When Ag1 Ca4 (I4/m) is calculated with DFT (LDA), the compression modulus is 24 GPa.
When Ca2IrZnC (P4/mmm) is calculated with PET-OMat-S (machine-learned potential), the compression modulus is 73 GPa.
We ran SevenNet-l3i5 (machine-learned potential) on Lu2 S7 Zr2 (Fd-3m) and found that its compression modulus is 81 GPa.
When Cu2CdSiO3Se (Cm) is calculated with DFT-PBEsol, the compression modulus is 107 GPa.
We ran PET-MAD-S 1.6+D3(BJ) (machine-learned potential) on ordered Zn2Se0.5S0.5Po (I-4) and found that its compression modulus is 55 GPa.
We ran DFT-PBEsol on ordered LiMg0.5Zn0.5As (P-4m2) and found that its compression modulus is 42 GPa.
We ran SevenNet-l3i5 (machine-learned potential) on ordered Mg0.5Cd0.5SnAs2 (I-4) and found that its compression modulus is 47 GPa.
We ran SevenNet-l3i5 (machine-learned potential) on Ni5 Se1 Zn1 (P4/mmm) and found that its compression modulus is 144 GPa.
We ran DFT-PBEsol on C6 Pb1 Si5 (C222) and found that its compression modulus is 198 GPa.
When N3 O2 S1 Sc6 (C2/m) is calculated with MACE-MPA-0 (machine-learned potential), the compression modulus is 175 GPa.
We ran PET-OMat-S (machine-learned potential) on Ru3 Ti2 Y1 (P4/mmm) and found that its compression modulus is 163 GPa.
When Al6 Rh4 Ta1 Ti1 (I4/mmm) is calculated with MACE-MPA-0 (machine-learned potential), the compression modulus is 182 GPa.
We ran SevenNet-0 (machine-learned potential) on Li2SiF6 (P-31m) and found that its compression modulus is 56 GPa.
We ran hybrid DFT (HSE06) on Al1 Cu1 Ru2 (Fm-3m) and found that its compression modulus is 226 GPa.
We ran DFT-PBEsol on In1 O3 Sb1 (R3m) and found that its compression modulus is 79 GPa.
We ran PET-OMat-S (machine-learned potential) on As2 Ba1 Hg1 Sr1 (Cmc2_1) and found that its compression modulus is 36 GPa.
We ran DFT-PBEsol on Ir2 Ru1 W1 (I4/mmm) and found that its compression modulus is 370 GPa.
We ran PET-OMAD-S (machine-learned potential) on Cd2 Hg1 Sn2 Te5 (Imm2) and found that its compression modulus is 50 GPa.
We ran PET-OMAD-S (machine-learned potential) on In1 V2 (I4/mmm) and found that its compression modulus is 137 GPa.
We ran PET-OMat-S (machine-learned potential) on Rh1 Si2 Ta2 (P4/mbm) (remark: doubtful: it relaxed to a cell whose proportions differ from the given one's by over 8%) and found that its compression modulus is 194 GPa.
We ran PET-OMAD-S (machine-learned potential) on ordered In0.2Al0.2Ga0.6P0.2As0.8 (Cm) and found that its compression modulus is 64 GPa.
When Cl2 Pb2 Te1 (R-3m) is calculated with vdW-DF3-opt2, the compression modulus is 23 GPa.
We ran DFT-PBEsol on Ga1 Ge1 Mn2 (I4mm) and found that its compression modulus is 166 GPa.
We ran PET-OMAD-S (machine-learned potential) on Rh1 Ti3 (Pm-3n) (remark: doubtful: the cell is unstable against strain in DFT) and found that its compression modulus is 141 GPa.
We ran DFT-PBEsol on Pt1 Si1 Zr1 (Pnma) and found that its compression modulus is 200 GPa.
We ran MACE-MPA-0 (machine-learned potential) on Al1 Ge1 W6 (Pm-3) and found that its compression modulus is 321 GPa.
When YPd5Sn (P4/mmm) is calculated with PET-OMAD-S (machine-learned potential), the compression modulus is 135 GPa.
When N1 Sc2 Y1 (R-3m) is calculated with hybrid DFT (HSE06), the compression modulus is 74 GPa.
We ran DFT-PBEsol on Br2 Cd1 Cl2 K2 (C2/m) and found that its compression modulus is 19 GPa.
When Au1 Cu1 Pd1 Ti1 (I-4m2) is calculated with DFT-PBEsol, the compression modulus is 182 GPa.
We ran DFT-PBEsol on Al2O3 (Pnnm) and found that its compression modulus is 64 GPa. When Al2O3 (corundum, R-3c) is measured, the bulk modulus is 251 GPa.
When Rh5 Zn1 (P4/mmm) is calculated with DFT-PBEsol, the compression modulus is 255 GPa.